Simulation summary

peroxide O-O bond arising from self-trapping of holes (net charge +2) in the amorphous InGaZnO4 network, on atoms within a few Å of an O site at the top of the valence band, originally bonded to Zn at 1.97 Å, Ga at 1.99 Å, In at 2.13 Å, Zn at 2.16 Å / HISS (remark: a learned potential made the glass; not checked against measurements, and a related check on crystals missed; one site in one model) / E_CBM - E(0/+2): 2.04 eV / E(0/+2) - E_VBM: 1.45 eV